Calculated properties

DFT (r2SCAN) run on NiVO4 (Imma), W-for-vanadium substitution, 1-in-6 replacement finished: M_tot per cell = 7 μB, maximum atom-resolved spin moment = 1.170 μB
DFT (PBEsol) run on Fr2PdSe2 (Immm), P-for-Se substitution, 1-in-14 replacement finished: M_tot per cell = 1 μB, maximum atom-resolved spin moment = 0.283 μB
vdW-DF-C09 run on TiS2I2, Cl-for-S substitution (site 1 of 2) in a sheet, 1-in-12 replacement finished: M_tot per cell = 1 μB, maximum atom-resolved spin moment = 0.344 μB
MN15 run on SrCuF4 (I4/mcm), neutral Sr vacancy, 24-atom cell finished: M_tot per cell = 2 μB
RS-DDH run on Be5Zn5S8Te2 (Cm), Au-for-Zn substitution (site 3 of 5), 1-in-10 replacement (remark: doubtful) finished: M_tot per cell = 0.000 μB, maximum atom-resolved spin moment = 0.123 μB
DFT (r2SCAN) run on Ba2OsInO6 (Fm-3m), neutral O vacancy, 40-atom supercell (remark: not the ground state) finished: M_tot per cell = 12 μB, maximum atom-resolved spin moment = 1.575 μB
hybrid DFT (HSE06) run on In2GaP2As (Cm), neutral In vacancy (site 4 of 4), 36-atom supercell (remark: doubtful) finished: M_tot per cell = 1 μB
DFT (r2SCAN) run on ordered Ba0.5Sr0.5Te (P4/mmm), neutral Ba vacancy, 32-atom supercell (remark: doubtful: the moment doesn't fit the electron count, so bands are partly filled on this k-mesh) finished: M_tot per cell = 1.781 μB, maximum atom-resolved spin moment = 0.138 μB
DFT (PBEsol) run on hafnium tungstate (HfW2O8) (P-3m1), Ta-for-W substitution, 1-in-6 replacement finished: M_tot per cell = 1 μB, maximum atom-resolved spin moment = 0.479 μB
DFT-LDA run on thallium tin trichloride (TlSnCl3) (P-1), Bi-for-Sn substitution, 1-in-6 replacement finished: M_tot per cell = 0.999 μB, maximum atom-resolved spin moment = 0.363 μB
hybrid DFT (HSE06) run on Cr4SnSe8 (R-3m), neutral Se vacancy (site 1 of 2), 26-atom supercell finished: M_tot per cell = 22.52 μB, maximum atom-resolved spin moment = 3.103 μB
PBEsol+SOC run on mullite-type Bi2Al4O9, As-for-O substitution (site 3 of 4), 1-in-18 replacement finished: M_tot per cell = 0.999 μB, maximum atom-resolved spin moment = 0.341 μB, magnitude of the largest atomic orbital magnetic moment = 0.017 μB
rVV10 run on WMoSe3Te (P-6m2), neutral Te-on-W antisite, 48-atom cell (remark: doubtful: the moment doesn't fit the electron count, so bands are partly filled on this k-mesh) finished: M_tot per cell = 0.545 μB, maximum atom-resolved spin moment = 0.214 μB
r2SCAN+D3(BJ)-ATM run on AlBNP (Pmc21), neutral Al vacancy, 64-atom cell (remark: doubtful: the cell isn't fully relaxed) finished: M_tot per cell = 1.339 μB, maximum atom-resolved spin moment = 0.277 μB
DFT (PBEsol) run on B5P2As2Sb (R3m), neutral As vacancy (site 1 of 2), 30-atom supercell (remark: doubtful: the moment doesn't fit the electron count, so bands are partly filled on this k-mesh) finished: M_tot per cell = 0.847 μB, maximum atom-resolved spin moment = 0.080 μB
N12 run on BaMg2MnSe4 (P21/m), neutral Ba vacancy, 32-atom cell (remark: doubtful: the moment doesn't fit the electron count, so bands are partly filled on this k-mesh) finished: M_tot per cell = 1.333 μB, maximum atom-resolved spin moment = 3.851 μB
DFT (PBEsol) run on Zn8S5SeTe2 (P3m1), neutral Zn vacancy (site 3 of 8), 48-atom supercell (remark: doubtful) finished: M_tot per cell = 0.460 μB, maximum atom-resolved spin moment = 0.048 μB
DFT (PBEsol) run on CaV2O5 (Pmmn), La-for-Ca substitution, 1-in-4 replacement (remark: doubtful) finished: M_tot per cell = 0.004 μB, maximum atom-resolved spin moment = 0.857 μB
DFT (r2SCAN) run on SnGeSi2O8 (P2/m), neutral Ge vacancy, 48-atom supercell finished: M_tot per cell = 4 μB, maximum atom-resolved spin moment = 0.702 μB
DFT (r2SCAN) run on hexagonal mercuric oxide, Ni-for-Hg substitution, 1-in-12 replacement finished: M_tot per cell = 2 μB, maximum atom-resolved spin moment = 1.615 μB
DFT (r2SCAN) run on CsCl-type iron monoaluminide, Hg-for-Al substitution, 25% Hg doping finished: M_tot per cell = 9.372 μB, maximum atom-resolved spin moment = 2.547 μB
optPBE-vdW run on TaNO (C2/m), Pb-for-Ta substitution (next to 4 N and 2 O), 1-in-16 replacement finished: M_tot per cell = 1.001 μB, maximum atom-resolved spin moment = 0.421 μB
AM05 run on scheelite YLF, Hf-for-Y substitution, 1-in-4 replacement finished: M_tot per cell = 1 μB, maximum atom-resolved spin moment = 0.698 μB
EV93 run on stishovite (silica) (P42/mnm), Re-for-Si substitution, 1-in-16 replacement finished: M_tot per cell = 0.995 μB, maximum atom-resolved spin moment = 0.814 μB